Calculated properties

Task: estimate the DFT (PBE) result for tetragonal CrAu4 (space group #87) (AFM, alternating (001) planes).
Answer: V/N 17 Å³ per atom